First-principles data

Task: estimate the GGA-PBE result for the (100) surface of MoP2 [Cmc21] (9.4 Å film).
Answer: workfunction 4.38 eV

Task: estimate the GGA-PBE result for the (11$\bar{2}$0) facet of Sb$_2$SiZn [R3m, no. 160] (d$_{slab}$ = 6.4 Å).
Answer: workfunction 4.86 eV

Q: What does PBE+D3 give for the (111) facet of Cu (d$_{slab}$ = 4.2 Å)?
A: The workfunction is 4.74 eV.
When it is measured, the work function is 4.94 eV (fcc, single crystal, (111) face, photoemission).

Q: What does DFT-LDA give for the (001) facet of GeSi$_5$W$_3$ [C2, no. 5] (d$_{slab}$ = 13.3 Å)?
A: The workfunction is 4.59 eV.

Task: estimate the GGA-PBE result for the (010) facet of B$_2$FeNi [Amm2, no. 38] (d$_{slab}$ = 7.3 Å).
Answer: workfunction 4.68 eV

Q: What does GGA-PBEsol give for the (100) facet of ordered W$_{0.5}$Mo$_{0.5}$Si$_2$ [C2/m, no. 12] (d$_{slab}$ = 4.0 Å)?
A: The workfunction is 4.78 eV.

Q: What does GGA-PBEsol give for the (001) surface of HfZr2N3 [I4/mmm] (13.6 Å film)?
A: The workfunction is 2.21 eV.

Q: What does GGA-PBEsol give for the (001) facet of GeSiTi [C2/c, no. 15] (d$_{slab}$ = 8.6 Å)?
A: The workfunction is 3.88 eV.

Task: estimate the DFT-LDA result for a sheet of S$_4$SnTi.
Answer: workfunction 6.41 eV

Task: estimate the GGA-PBEsol result for the (10$\bar{1}$0) facet of CoCu [P6$_3$/mmc, no. 194] (d$_{slab}$ = 4.3 Å).
Answer: workfunction 4.04 eV

Q: What does GGA-PBE give for the (11$\bar{2}$0) facet of AgAl [P$\bar{6}$m2, no. 187] (d$_{slab}$ = 7.3 Å)?
A: The workfunction is 4.16 eV.

Task: estimate the r²SCAN result for the (100) facet of As$_2$Mo [C2/m, no. 12] (d$_{slab}$ = 11.9 Å).
Answer: workfunction 4.59 eV

Task: estimate the GGA-PBEsol result for the (001) facet of CoPtSi$_2$ [P2$_1$, no. 4] (d$_{slab}$ = 9.4 Å).
Answer: workfunction 5.08 eV

Task: estimate the GGA-PBE result for Sb on the S site ($\mathrm{Sb_{S}}$) in a sheet of GeS (Sb doping level: 12.5%).
Answer: workfunction 4.51 eV

Q: What does GGA-PBE give for the (111) facet of NiSi$_2$ [Fm$\bar{3}$m, no. 225] (d$_{slab}$ = 15.6 Å)?
A: The workfunction is 4.58 eV.
As measured, NiSi2 (Fm-3m) has a work function of 5.03 eV.

Q: What does GGA-PBEsol give for the (0001) facet of Fe$_2$O$_3$ [R$\bar{3}$c, no. 167] (d$_{slab}$ = 6.6 Å)?
A: The workfunction is 4.09 eV.
Experimentally, Fe2O3 (α, R-3c) has a work function of 5.4 eV (single crystal, (0001) face, polished and annealed).

Task: estimate the GGA-PBE result for the (001) facet of CuNi$_3$Sn$_2$ [Immm, no. 71] (d$_{slab}$ = 19.1 Å).
Answer: workfunction 4.42 eV

Task: estimate the vdW-DF result for the (100) facet of Cu$_2$MoTi [Pmn2$_1$, no. 31] (d$_{slab}$ = 8.8 Å).
Answer: workfunction 4.19 eV

Q: What does WC give for the (001) facet of AlAu [Pnma, no. 62] (d$_{slab}$ = 6.3 Å)?
A: The workfunction is 4.12 eV.

Q: What does GGA-PBEsol give for the (010) facet of BiGaNi$_2$ [Pmc2$_1$, no. 26] (d$_{slab}$ = 12.0 Å)?
A: The workfunction is 4.30 eV.

Q: What does GGA-PBE give for the (100) facet of LaNi$_2$P$_2$ [I4/mmm, no. 139] (d$_{slab}$ = 8.0 Å)?
A: The workfunction is 3.88 eV.

Q: What does GGA-PBEsol give for the (110) facet of MoNTi [I4$_1$md, no. 109] (d$_{slab}$ = 4.4 Å)?
A: The workfunction is 3.71 eV.

Q: What does DFT-LDA give for the (10-10) surface of NiAs-type SnCu [P63/mmc] (14.1 Å film)?
A: The workfunction is 4.60 eV.

Task: estimate the DFT-LDA result for the (110) facet of FeNi$_2$Pt [Pmmm, no. 47] (d$_{slab}$ = 6.2 Å).
Answer: workfunction 5.56 eV

Q: What does r²SCAN give for the (001) facet of C$_3$Ta$_2$Ti [Immm, no. 71] (d$_{slab}$ = 4.7 Å)?
A: The workfunction is 4.13 eV.

Q: What does GGA-PBE give for the (101) facet of L10 GaTi (d$_{slab}$ = 9.1 Å)?
A: The workfunction is 4.31 eV.

Q: What does r²SCAN give for the (100) surface of GeAs [I4mm] (16.8 Å film)?
A: The workfunction is 4.99 eV.

Task: estimate the GGA-PBE result for the (110) facet of ordered Ta$_{0.25}$Nb$_{0.75}$ [Fm$\bar{3}$m, no. 225] (d$_{slab}$ = 11.6 Å).
Answer: workfunction 4.74 eV

Task: estimate the GGA-PBEsol result for the (11$\bar{2}$0) facet of C$_2$GePb$_3$ [P3m1, no. 156] (d$_{slab}$ = 3.9 Å) (remark: doubtful).
Answer: workfunction 4.04 eV

Q: What does optB88-vdW give for the (110) surface of SnS2 [Pa-3] (9.0 Å film)?
A: The workfunction is 5.57 eV.
Experiment gives SnS2 (P-3m1) a work function of 4.81 eV (single crystal, 300 K, XPS secondary electron cutoff).

Task: estimate the r²SCAN result for the (100) surface of Hf2GeSi3 [C2] (6.6 Å film).
Answer: workfunction 4.10 eV

Q: What does r²SCAN give for the (100) facet of CoSi$_3$Th [I4mm, no. 107] (d$_{slab}$ = 6.2 Å)?
A: The workfunction is 3.92 eV.